First-principles data

[DFT-PBEsol] Sc2PBi (P6_3/mmc, #194): bulk elastic modulus = 82 GPa
[DFT-HSE06] zinc blende HgS, mercury-site zirconium (Zr_Hg), with 12.5% zirconium (remark: doubtful: a missing or small moment may come from starting with too little spin, or none): net spin magnetic moment per cell = 0.000 μ_B, maximum spin magnetic moment on a single atom = 0.000 μ_B
[r2SCAN+SOC] CeSi2(110) slab (I4_1/amd, #141), slab thickness = 10.0 Å (remark: doubtful: the average over energy may be far from the value at the Fermi level itself, and can even change the other way): N(E) within ~0.2 eV of EF = 1.946 states/eV per atom
[HLE17] wolframite-type ScTaO4 (P2/c, #13), scandium-site niobium (Nb_Sc), substituted fraction x = 1/4: net spin magnetic moment per cell = 1.996 μ_B, maximum spin magnetic moment on a single atom = 1.433 μ_B
[DFT-PBEsol] AgGaS2(100) slab (Pmn2_1, #31), slab thickness = 3.9 Å: CBM depth below vacuum = 3.80 eV
[DFT-PBEsol] V3Rh7(100) slab (C2/m, #12), slab thickness = 13.3 Å: N(E) within ~0.2 eV of EF = 0.935 states/eV per atom
[DFT-PBEsol] TiW2(001) slab (I4/mmm, #139), slab thickness = 9.5 Å: work function = 4.17 eV
[DFT-PBEsol] NbS (P-3m1, #164), niobium-site gold (Au_Nb), substituted fraction x = 1/18: N(E) within ~0.4 eV of EF = 0.564 states/eV per atom
[DFT-PBEsol] Ta3Nb2 (I4/mmm), Mo substituting for Ta (next to 4 Nb and 4 Ta), 1 in 15: N(E) within ~0.4 eV of EF = 1.301 states/eV per atom
[r2SCAN+D3(BJ)+SOC] Pt4Pd3Al (I4/mmm, #139), neutral palladium vacancy defect (Vac_Pd) (next to 4 Al and 8 Pt), 32-atom simulation cell: N(E) within ~0.4 eV of EF = 0.922 states/eV per atom
[DFT-PBEsol] BaPtN (P42/mmc), Au substituting for Pt, 1 in 8: N(E) within ~0.4 eV of EF = 0.330 states/eV per atom
[PET-OMat-S (machine-learned potential)] Co2PdNiGe8 (C2, #5): volume = 15.6 Å^3/atom
[TM] Pb6Sn2Se2AsTe5 (Cm), close pair (remark: doubtful: it includes the strain energy of another functional's geometry): pair interaction energy (negative = attractive) = -0.155 eV
[DFT-r2SCAN] MoCo3Al2 (P4/mmm, #123): N(E) within ~0.4 eV of EF = 0.495 states/eV per atom
[DFT-r2SCAN] cubic perovskite BaNbO3 (Pm-3m), Mo substituting for Nb, 1 in 8 (remark: doubtful): spin polarization near the Fermi level = -26.76 %, net spin magnetic moment per cell = 0.415 μ_B
[DFT-HSE06] Mg3Zn5S8 (P3m1, #156), neutral zinc vacancy defect (Vac_Zn) (site 3 of 5), pure-element reservoirs, 48-atom supercell (remark: doubtful: it includes the strain energy of another functional's geometry): E_form = 5.73 eV
[HSE06+D3] Zr3S5Te (R3, #146): effective mass of electrons = 0.62 m₀
[DFT-PBEsol] InAu5Sb2 (P2_1/m, #11): calculated band gap Eg = 0.00 eV
[DFT-HSE06] LaCoGa6 (P4/mmm), neutral La-on-Co antisite, 32-atom cell, from the pure elements (remark: doubtful: it includes the strain energy of another functional's geometry): E_form = 3.43 eV
[DFT-HSE06] MgCN2(010) slab (Pnma, #62), slab thickness = 4.9 Å: calculated direct band gap = 4.320 eV
[rev-vdW-DF2] Mg4In5Ga (P-1, #2), neutral indium-on-magnesium antisite (In_Mg) (next to 1 Ga, 8 In and 3 Mg), pure-element reservoirs, 30-atom supercell (remark: doubtful: it includes the strain energy of another functional's geometry): E_form = 0.30 eV
[r2SCAN-L] CaZnSi (P6_3/mmc, #194), neutral zinc vacancy defect (Vac_Zn), pure-element reservoirs, 24-atom supercell (remark: doubtful: it includes the strain energy of another functional's geometry): E_form = 1.56 eV
[DFT-PBEsol] CsLiSeO4(110) slab (F-43m, #216), slab thickness = 14.4 Å: CBM depth below vacuum = 3.02 eV
[DFT-HSE06] full-Heusler VFe2Ga, gallium-site germanium (Ge_Ga), substituted fraction x = 1/8: calculated largest energy gap near the Fermi level = 0.986 eV, calculated energy gap between occupied and unoccupied states = 0.000 eV